Relaxed structures from a DFT study of the gas-phase reaction Si(OCH3)3(CH2CH2CH3) + cyclo[NHSiH2NHSiH2] → Si(OCH3)2(CH2CH2CH3)(NHSiH2NHSiH2OCH3); second reactant: a molecular model of a silazane ring of two Si, surface modeled: silicon nitride

They can include metastable forms and fragments. Learned potentials proposed many of the starting structures.

A free molecule (6 C, 22 H, 2 N, 3 O and 3 Si atoms, singlet), relaxed in ωB97X-D3(BJ):
36
pbc="F F F"
C -2.063 3.289 1.115
H -2.816 2.97 1.853
H -1.511 4.138 1.552
H -2.599 3.657 0.225
C -1.116 2.141 0.767
H -1.686 1.322 0.295
H -0.395 2.473 0
C -0.346 1.597 1.979
H -1.048 1.257 2.761
H 0.251 2.399 2.448
Si 0.782 0.191 1.542
N 1.956 0.555 0.35
H 2.637 1.272 0.552
Si 1.98 -0.126 -1.238
H 2.25 -1.582 -1.206
H 3.079 0.587 -1.947
N 0.509 0.068 -2.109
H 0.298 1.008 -2.421
Si -0.809 -1.037 -2.135
H -1.982 -0.588 -1.35
H -0.29 -2.348 -1.675
O -1.424 -1.18 -3.659
C -0.616 -1.653 -4.722
H -1.24 -1.743 -5.624
H -0.189 -2.646 -4.492
H 0.216 -0.96 -4.934
O 1.446 -0.304 2.96
C 2.362 -1.386 3.008
H 1.866 -2.339 2.756
H 3.199 -1.236 2.305
H 2.765 -1.458 4.029
O -0.036 -1.043 0.811
C -1.133 -1.688 1.432
H -2.005 -1.013 1.5
H -1.415 -2.56 0.824
H -0.875 -2.033 2.448

The reactants' complex (6 C, 22 H, 2 N, 3 O and 3 Si atoms, singlet), relaxed in ωB97X-D3(BJ):
36
pbc="F F F"
C 1.711 2.942 1.543
H 2.645 2.379 1.38
H 1.533 2.981 2.63
H 1.872 3.973 1.189
C 0.543 2.274 0.82
H -0.373 2.875 0.96
H 0.74 2.275 -0.266
C 0.292 0.832 1.286
H 1.193 0.216 1.127
H 0.091 0.806 2.372
Si -1.108 0.021 0.392
O -1.238 -1.509 0.973
C -2.194 -2.417 0.438
H -1.921 -2.712 -0.588
H -2.214 -3.314 1.076
H -3.203 -1.971 0.421
O -2.519 0.847 0.561
C -3.036 1.179 1.838
H -4.015 1.664 1.703
H -3.173 0.281 2.465
H -2.37 1.88 2.372
O -0.872 -0.098 -1.226
C -1.27 0.85 -2.204
H -1.488 0.314 -3.139
H -0.455 1.568 -2.394
H -2.168 1.399 -1.882
N 3.176 -1.85 -2.162
H 3.939 -1.724 -2.798
Si 1.633 -1.056 -1.98
H 0.734 -1.242 -3.148
H 1.769 0.406 -1.736
N 1.4 -2.075 -0.601
H 0.636 -2.179 0.042
Si 2.933 -2.849 -0.778
H 2.887 -4.318 -1.031
H 3.893 -2.648 0.345

An intermediate (6 C, 22 H, 2 N, 3 O and 3 Si atoms, singlet), relaxed in ωB97X-D3(BJ):
36
pbc="F F F"
C 1.368 2.262 2.448
H 2.341 1.787 2.654
H 0.759 2.178 3.364
H 1.548 3.333 2.259
C 0.674 1.586 1.267
H -0.277 2.104 1.05
H 1.293 1.717 0.361
C 0.387 0.094 1.503
H 1.317 -0.428 1.78
H -0.285 -0.004 2.369
Si -0.396 -0.698 -0.01
O -0.716 -2.336 -0.042
C -1.96 -2.987 0.101
H -2.16 -3.233 1.158
H -2.791 -2.375 -0.28
H -1.926 -3.93 -0.469
O -1.994 -0.132 0.199
C -2.694 -0.204 1.413
H -3.767 -0.363 1.211
H -2.353 -1.03 2.064
H -2.592 0.735 1.988
O -0.399 0.308 -1.54
C -1.404 1.259 -1.942
H -2.341 0.73 -2.147
H -1.034 1.762 -2.844
H -1.562 1.978 -1.132
N 2.643 0.458 -2.043
H 3.159 1.216 -2.455
Si 2.904 -0.559 -0.697
H 3.245 0.137 0.569
H 3.878 -1.671 -0.872
N 1.272 -1.168 -0.867
H 1.22 -2.17 -1.015
Si 1.053 -0.08 -2.519
H 0.735 1.011 -3.513
H 0.856 -1.289 -3.37
